Computed values

At the r2SCAN+rVV10 level, one indium atom on free-standing monolayer 1H-MoS2 with oxygen in place of one sulfur of the upper face (adatom site after deposition from below) (remark: the spin state depends on the k-mesh) shows a Hirshfeld moment on In of 0.01 μ_B and a total spin moment M_tot of 1 μ_B.